| Compound | Space group | Case | Functional | Volume per atom [Å³ per atom] |
|---|---|---|---|---|
| BAlNSb | R3m, No. 160 | under an applied pressure of 4 GPa | DFT (PBEsol) | 13.1 |
| lanthanum cadmium chromium oxide (LaCdCr3O7) | Cmm2, No. 35 | - | PBE+U | 14.2 |